formula & symmetry & case & theory & remark & result & measured \\
\hline
diniobium nitride & No. 136 & - & rSCAN & - & calculated band gap 0.00 eV & Nb2N (hexagonal, P63/mmc): band gap = 0 eV (a metal, no gap) \\
Pb6CdS7 & I4/mmm & - & PET-OMat-S (machine-learned potential) & - & volume 26.4 Å³ per atom & - \\
BiAs2GaSe2Te4 & Pm & on the lattice of BiAs2SbSe2Te4 & r2SCAN+rVV10 & - & average nearest-neighbor distance 2.744 Å; average nearest-neighbor distance at the 6-coordinate Ga site 2.954 Å & - \\
ZnFe & No. 123 & - & PBEsol & - & volume 12.1 Å³ per atom & - \\
Pt$_{3}$S$_{5}$Se & No. 146 & - & B3LYP & - & calculated band gap 1.46 eV & - \\
TaMo$_{2}$TiSi$_{4}$ & No. 25 & +1.2% (100) biaxial strain & LDA & doubtful & density of states N(E) averaged over approximately E$_{F}$ ± 0.2 eV 0.466 states/eV per atom & - \\
AmRbO$_{2}$F$_{2}$ & No. 166 & +2.25% (11-20) biaxial strain & HSE06 & - & magnetic moment per atom 0.67 μB per atom & - \\
Cu$_{5}$Rh$_{3}$ & No. 119 & - & PET-OMat-S (machine-learned potential) & without LO-TO splitting & highest optical phonon frequency at Γ 240 cm⁻¹ & - \\